Calculated properties

compound & symmetry & functional & result \\
\hline
cubic nickel digermanide & Fm-3m & HISS & V/N 15.0 Å^3/atom \\
SnBiSe3 & P21/m & MS-B86bl & density of states within about 0.4 eV of the Fermi energy 0.397 states/eV per atom \\